A 2D form of Ti₂S₃Se (+2% uniaxial strain along a shortest lattice vector, other dimensions held) was studied in r2SCAN meta-GGA, where its electron affinity equals 5.85 eV.
A 2D form of tungsten disulfide (on the lattice of WSe2) was studied in r2SCAN meta-GGA, where its electron affinity equals 4.70 eV.
A 2D form of ZrPtSe₄ (zirconium platinum selenide) was studied in HSE03, where its electron affinity equals 4.87 eV.
Within r2SCAN meta-GGA, a sheet of SnGeHf2O6 (remark: doubtful) is found to have an electron affinity of 2.66 eV.
A sheet of GeSb2Se4 was studied in DFT (PBE) (remark: doubtful), where its electron affinity equals 4.74 eV.
A 2D form of BiSnSbTe₄ (+2% biaxial strain in its plane) was studied in DFT (PBEsol), where its electron affinity equals 4.63 eV.
Within DFT (PBE), a sheet of MoS2 (+1.6% uniaxial strain in its plane, at right angles to a shortest lattice vector, other dimensions held) is found to have an electron affinity of 4.43 eV.
Within SCAN, a sheet of CuI is found to have an electron affinity of 2.45 eV.
A 2D form of cadmium chloride was studied in r2SCAN meta-GGA, where its electron affinity equals 3.74 eV.
A 2D form of Sn₂GeMgO₄ was studied in r2SCAN+rVV10 (remark: doubtful), where its electron affinity equals 2.11 eV.
Within DFT (PBEsol), a 2D form of hafnium diselenide is found to have an electron affinity of 5.03 eV.
A 2D form of GeSb₂Se₂Te₂ (+2.4% biaxial strain in its plane) was studied in HSE06@PBE (remark: doubtful), where its electron affinity equals 5.51 eV.
A 2D form of Ge₂PBr (+1.2% uniaxial strain along a shortest lattice vector) was studied in DFT (PBE), where its electron affinity equals 4.48 eV.
Within HSE06 hybrid DFT, a sheet of Mo2SeTe3 (-0.5% uniaxial strain in its plane, at right angles to a shortest lattice vector) (remark: doubtful) is found to have an electron affinity of 3.38 eV.
Within HSE06@PBE, a 2D form of CdZnCl₄ (cadmium zinc chloride) (+2.4% biaxial strain in its plane) is found to have an electron affinity of 3.75 eV.
A sheet of Ge2SSe was studied in HSE06 hybrid DFT, where its electron affinity equals 3.09 eV.
Within LAK, a 2D form of MoW₃Se₈ (molybdenum tungsten selenide) (+3% biaxial strain in its plane) is found to have an electron affinity of 4.14 eV.
Within DFT (PBE), a 2D form of arsenic telluride is found to have an electron affinity of 4.21 eV.
Within DFT (PBEsol), a sheet of ZrSnN2Cl2 (-1% biaxial strain in its plane) is found to have an electron affinity of 5.61 eV.
A 2D form of Mo₂SeS₃ (+0.8% biaxial strain in its plane) was studied in r2SCAN meta-GGA (remark: doubtful), where its electron affinity equals 3.98 eV.
Within HSE06@PBE, a 2D form of BaSn₃O₄ (barium tin oxide) (on the lattice of PbSn3O4) (remark: doubtful) is found to have an electron affinity of 1.14 eV.
Within DFT (PBE), a 2D form of cadmium fluoride is found to have an electron affinity of 4.94 eV.
Within DFT (PBE), a sheet of BeSiCSe (on the lattice of BeSiCTe) (remark: doubtful) is found to have an electron affinity of 4.46 eV.
Within HSE06@PBE, a sheet of Bi2Te3 (+2% biaxial strain in its plane) is found to have an electron affinity of 4.63 eV.